Simulation summary

[harmonic transition-state theory on RPBE//rev-vdW-DF2] reaction Rh(hfac)(CO)₂* → Rh(CF₃C(O)CC(CF₃)O)(CO)₂* + H* on Rh(211) precovered with 5.6 NH per nm², 1.78 nm² cell, hfac: hexafluoroacetylacetonate (remark: may be too fast, as any rise to the separated fragments isn't counted): log10 of the probability of reaction per impinging gas molecule at 300 °C, provided the layer does not block it = -20.4
[ωB97M-V//r²SCAN+rVV10] LiF(100), reaction Li* + N2H4(g) → Li(N2H4)* at a top Li atom (originally bonded to 5 F), 1.18 nm² cell (remark: not checked against measurements): ligand uptake energy (negative = exothermic) = -0.52 eV
[r2SCAN] amorphous InZnO_x (In/Zn = 5/1), In atom (bonded to 5 O; 3.08 Å from the defect) at interstitial H (charge +1; as a hydroxyl; nearest metals In at 2.6 Å, In at 2.8 Å, In at 2.9 Å, In at 2.9 Å and In at 3.1 Å) (remark: not checked against measurements; a learned potential made the glass; without the cell's charged background, about 0.2 eV higher per unit of positive charge; with the core hole its sign may differ): initial-state In 1s core-level binding energy shift relative to the In average in the defect-free film = -0.08 eV, initial-state indium 1s core-electron binding energy minus that of the same atom without the defect = 0.14 eV
[HSE06] gallium nitride, Zn_Ga-Be_Ga, ground-state configuration in each charge state (remark: not checked against measurements): ΔV_rel (q = -1, EF = EV) = -4.3 Å^3, charge-state -1 relaxation volume, Fermi level pinned to the conduction band edge = -10.4 Å^3, dΔE_f/dε for (001) in-plane biaxial strain (positive in tension), q = -1, εF = 0 at the VBM = 119 meV/%, rate of change of the formation energy with uniaxial-stress tensile strain along [100], q = -1, Fermi energy at the valence band edge, lowest value over orientations = 22 meV/%, maximum strain derivative of the defect formation energy over orientations, uniaxial tension along [100], charge state -1, Fermi level at the VBM = 50 meV/%
[rev-vdW-DF2] bilayer of GaSe-type Ga2SSe (Se-Ga-Ga-S from the bottom) on HfS2 midway between AbC AbbA and AbC BccB stacking, stacking notation starts at the bottom, capitals mark anions, common in-plane lattice imposed on the layers (remark: not checked against measurements; sensitive to the choice of valence shells): energy relative to AbC AbbA stacking = 18.88 meV per unit cell, distance from the top atomic plane of the lower layer to the bottom atomic plane of the upper layer = 3.215 angstrom
[r²SCAN+rVV10] 2H-molybdenum diselenide, Kᵢ center: nearest-neighbour K–Se distance, charge state +1 = 2.75 angstrom
[binary-encounter-Bethe (BEB) theory on G0W0 levels//ωB97X-D3(BJ)] gaseous Hf(OMe)4(NHMe2), name: (dimethylamine)tetramethoxohafnium (remark: not checked against measurements): Maxwellian electron-impact ionization rate coefficient at Te = 2 eV = 8.2e-16 m³/s, Maxwellian electron-impact ionization rate coefficient at Te = 3 eV = 6.6e-15 m³/s, Maxwellian electron-impact ionization rate coefficient at Te = 5 eV = 4.3e-14 m³/s, Maxwellian electron-impact ionization rate coefficient at Te = 10 eV = 2.3e-13 m³/s
[r2SCAN] amorphous InGaO_x (In/Ga = 1/5), O atom (bonded to 1 In and 2 Ga; 2.78 Å from the defect) at an O vacancy holding one H (charge +1; as H on metal; the missing O was bonded to 1 In and 2 Ga; nearest metals Ga at 1.8 Å, In at 2.3 Å, Ga at 3.0 Å, Ga at 3.6 Å and Ga at 3.7 Å) (remark: not checked against measurements; a learned potential made the glass; includes a lasting rearrangement of the glass; without the cell's charged background, about 0.2 eV higher per unit of positive charge; with the core hole its sign may differ): initial-state O 1s core-level binding energy shift relative to the O average in the defect-free film = 0.10 eV, initial-state oxygen 1s core-electron binding energy minus that of the same atom without the defect = -0.13 eV
[r2SCAN] 4H-silicon carbide, S_C-S_C, 4H, q = 0, sites: C (4 Si at 1.89 Å) and C (4 Si at 1.88–1.90 Å) (remark: such values missed their lab check): initial-state C 1s BE shift vs. the perfect crystal (avg. of 2 atoms, 2.7 Å from defect center) = 0.11 eV, initial-state C 1s BE shift vs. the perfect crystal (avg. of 2 atoms, 2.8 Å from defect center) = -0.01 eV, initial-state C 1s core-level binding energy shift relative to the pristine crystal for an atom 3.5 Å from the defect center = 0.27 eV, initial-state C 1s core-level binding energy shift relative to the pristine crystal for an atom 3.9 Å from the defect center = -0.07 eV, initial-state C 1s core-level binding energy shift relative to the pristine crystal for an atom 4.2 Å from the defect center = 0.25 eV, initial-state C 1s core-level binding energy shift relative to the pristine crystal for an atom 4.7 Å from the defect center = 0.28 eV
[rev-vdW-DF2] bond scission in SiH₃CH₃* yielding SiH₂CH₃* + H* on TiSi₂(111) (Strukturbericht C54, Si-terminated, 8.8 preadsorbed Si* per nm²), slab cell with a surface area of 1.36 nm² (remark: this method missed its lab check on clean surfaces' barriers; it binds differently on the clean surface; the clean surface's value is doubtful): ΔETS relative to the clean surface (gas-phase reference for both) = 1.00 eV
[r2SCAN] F on N's site with added H near the interface of Al2O3 on GaN(0001), 0.4 Å into the GaN from its (0001) gallium-face interface with Al₂O₃ (interface 1) (remark: one site in one model; not checked against measurements): binding energy of H relative to a free H atom (positive if bound), charge state +2 before and after binding = 1.33 eV, binding energy of H relative to a free H atom (positive if bound), charge state +1 before and after binding = 2.97 eV, Eb vs. free H atom (EF = EV of GaN, positive when bound) = 3.02 eV, hydrogen binding energy referenced to the isolated atom (Fermi energy at the center of the GaN bandgap, positive if favorable) = 2.17 eV
[B3LYP-D4/C-PCM] the second transition state in the aqueous oxidation of the Si-Si bond of SiF-Si at a corner of a ten-atom cage cut from silicon and capped with H, as on a (111) face (a cluster model of silicon) by HO2⁻, 3 further explicit waters, etchant at 1 mol/L, multistep oxidation; at this point: Si-O forms, Si-Si breaks, O-O breaks and H transfer: Si–Si distance to the leaving group = 2.452 angstrom, magnitude of the imaginary vibrational frequency = 297 cm-1, silicon–oxygen separation along the forming bond = 2.406 angstrom, ∠(incoming group···central atom–leaving group) = 43 deg